DFT results

PET-OMAD-S (machine-learned potential) gives Ta₂W₃Ge₅Si₅ (Cm) (under uniaxial strain of -3.6% in the [010] direction, other dimensions fixed) an energy relative to the unstrained cell of 24.70 meV/atom and a uniaxial stress, positive in tension of -15.99 GPa.

DFT (PBE) gives perovskite potassium zinc fluoride (Pm-3m) (under uniaxial strain of -2.25% in the [001] direction, other dimensions fixed) an energy relative to the unstrained cell of 3.440 meV/atom and a uniaxial stress, positive in tension of -3.052 GPa.

DFT (r2SCAN) gives Ni₃GeSi₂ (Pm) (+2% axial strain in the [001] direction) (remark: doubtful: the k-mesh, or the interpolation on it, may be too coarse) an energy relative to the unstrained cell of 1.523 meV/atom and a uniaxial stress, positive in tension of 1.618 GPa.

DFT (PBE) predicts that 4H-silicon carbide ((0001) in-plane biaxial strain of -1.2%) has an energy relative to the unstrained cell of 5.714 meV/atom and a mean in-plane stress, positive in tension of -7.347 GPa.

MACE-MPA-0 (machine-learned potential) gives HfTa₂Nb₂N₅ (I4mm) ((001) in-plane biaxial strain of +1.6%) an energy relative to the unstrained cell of 9.614 meV/atom and a mean in-plane stress, positive in tension of 8.332 GPa.

DFT (PBE) gives AlBN₂ (Cm) ((001) in-plane biaxial strain of +1%) an energy relative to the unstrained cell of 2.662 meV/atom and a mean in-plane stress, positive in tension of 4.945 GPa.

SevenNet-0 (machine-learned potential) gives MgAg₂SiS₄ (I-4) ((001) biaxial strain, ε∥ = +4.5%, ε⊥ = 0) an energy relative to the unstrained cell of 28.43 meV/atom and a mean in-plane stress, positive in tension of 4.137 GPa.

PET-OMAD-S (machine-learned potential) gives ordered ZrGa₁.₅Al₁.₅ (I-4m2) ((001) in-plane biaxial strain of +0.8%) an energy relative to the unstrained cell of 1.260 meV/atom and a mean in-plane stress, positive in tension of 1.489 GPa.

PET-OMat-S (machine-learned potential) predicts that TaNbN2 (P-6m2) (+3% uniaxial strain along [11-20]) has an energy relative to the unstrained cell of 15.57 meV/atom and a uniaxial stress, positive in tension of 14.93 GPa.

MACE-MPA-0+D3(BJ) (machine-learned potential) gives ordered Mo₀.₅W₀.₅S₂ (C2/m) ((100) biaxial strain, ε∥ = +1%, ε⊥ = 0) an energy relative to the unstrained cell of 3.780 meV/atom and a mean in-plane stress, positive in tension of 3.284 GPa.

DFT (LDA) predicts that Al₂NP (R3m) ((0001) in-plane biaxial strain of +3%) has an energy relative to the unstrained cell of 17.35 meV/atom and a mean in-plane stress, positive in tension of 6.213 GPa.

PET-MAD-S 1.6 (machine-learned potential) predicts that ordered Hf₀.₅Ti₀.₅O₂ (Pmmm) ((001) in-plane biaxial strain of -1%) has an energy relative to the unstrained cell of 4.381 meV/atom and a mean in-plane stress, positive in tension of -6.208 GPa.

PET-OMat-S (machine-learned potential) gives AuCo2BiO4 (C2/m) (-2% biaxial strain in the (001) plane) an energy relative to the unstrained cell of 10.15 meV/atom and a mean in-plane stress, positive in tension of -6.693 GPa.

PET-OMat-S+D3(BJ) (machine-learned potential) gives ordered In₀.₅Ga₀.₅Se (P6₃mc) ((0001) in-plane biaxial strain of -1.5%) an energy relative to the unstrained cell of 3.571 meV/atom and a mean in-plane stress, positive in tension of -1.452 GPa.

PET-OMat-S (machine-learned potential) predicts that zinc blende indium nitride (-1% axial strain in the [111] direction) has an energy relative to the unstrained cell of 1.000 meV/atom and a uniaxial stress, positive in tension of -1.963 GPa.

DFT (PBE) predicts that cubic perovskite potassium magnesium fluoride (Pm-3m) ((110) in-plane biaxial strain of -0.5%) has an energy relative to the unstrained cell of 0.486 meV/atom and a mean in-plane stress, positive in tension of -0.724 GPa.

PET-OMat-S (machine-learned potential) gives PbSnSeTe (P4/mmm) (under uniaxial strain of +2% in the [110] direction, other dimensions fixed) an energy relative to the unstrained cell of 3.744 meV/atom and a uniaxial stress, positive in tension of 1.809 GPa.

MACE-MPA-0 (machine-learned potential) predicts that ordered Ge₀.₂₅Si₀.₇₅O₂ (Cmmm) ((001) biaxial strain, ε∥ = +1%, ε⊥ = 0) has an energy relative to the unstrained cell of 2.689 meV/atom and a mean in-plane stress, positive in tension of 4.926 GPa.

MACE-MPA-0 (machine-learned potential) gives RuFeTe₄ (P2/m) (-1% axial strain in the [010] direction) an energy relative to the unstrained cell of 1.055 meV/atom and a uniaxial stress, positive in tension of -1.478 GPa.

DFT (r2SCAN) gives Ge₂Sb₂S₅ (Cm) ((001) in-plane biaxial strain of -2%) an energy relative to the unstrained cell of 6.557 meV/atom and a mean in-plane stress, positive in tension of -2.218 GPa.

DFT (PBEsol) predicts that SnSi7C8 (P3m1) (-3% uniaxial strain along [0001]) has an energy relative to the unstrained cell of 15.98 meV/atom and a uniaxial stress, positive in tension of -15.63 GPa.

CHGNet 0.3.0+D3(BJ) (machine-learned potential) gives rutile SnO2 (P42/mnm) (+1.5% uniaxial strain along [001]) an energy relative to the unstrained cell of 1.853 meV/atom and a uniaxial stress, positive in tension of 3.293 GPa.

DFT (PBE) predicts that ordered InTe₀.₅S₀.₅ (Fmmm) ((100) biaxial strain, ε∥ = +2%, ε⊥ = 0) has an energy relative to the unstrained cell of 3.020 meV/atom and a mean in-plane stress, positive in tension of 0.774 GPa.

PET-MAD-S 1.6+D3(BJ) (machine-learned potential) predicts that BiAsN₂F₂ (C2/c) (+1.5% [001]/[010] shear strain) has an energy relative to the unstrained cell of 0.211 meV/atom and a shear stress of 0.270 GPa.

MACE-MPA-0 (machine-learned potential) predicts that LaPt₄In (F-43m) ((001) in-plane biaxial strain of +1%) has an energy relative to the unstrained cell of 1.872 meV/atom and a mean in-plane stress, positive in tension of 1.510 GPa.

DFT (LDA) gives ordered Si₀.₂₅Ge₀.₇₅C (P-43m) ((111) in-plane biaxial strain of -3%) an energy relative to the unstrained cell of 36.91 meV/atom and a mean in-plane stress, positive in tension of -18.18 GPa.

MACE-MPA-0 (machine-learned potential) predicts that In₂NAs (R3m) ((0001) in-plane biaxial strain of +1.6%) has an energy relative to the unstrained cell of 4.111 meV/atom and a mean in-plane stress, positive in tension of 1.818 GPa.

MACE-MPA-0 (machine-learned potential) gives InScGaAlO₆ (R3) (+1.5% axial strain in the [0001] direction) an energy relative to the unstrained cell of 1.856 meV/atom and a uniaxial stress, positive in tension of 3.705 GPa.

PET-MAD-S 1.6 (machine-learned potential) predicts that double perovskite Cs₂AgAsCl₆ (under uniaxial strain of +2.4% in the [001] direction, other dimensions fixed) has an energy relative to the unstrained cell of 2.220 meV/atom and a uniaxial stress, positive in tension of 0.988 GPa.

MACE-MPA-0 (machine-learned potential) gives Pb₂TiSnO₆ (Pmm2) ((100) biaxial strain, ε∥ = +2%, ε⊥ = 0) an energy relative to the unstrained cell of 7.284 meV/atom and a mean in-plane stress, positive in tension of 3.944 GPa.

SevenNet-l3i5 (machine-learned potential) predicts that InAlPSb (P-4m2) (-1% axial strain in the [100] direction) has an energy relative to the unstrained cell of 0.553 meV/atom and a uniaxial stress, positive in tension of -0.637 GPa.

PET-OMAD-S (machine-learned potential) gives In2SbBi (R3m) (-1.6% biaxial strain in the (0001) plane) an energy relative to the unstrained cell of 4.213 meV/atom and a mean in-plane stress, positive in tension of -1.212 GPa.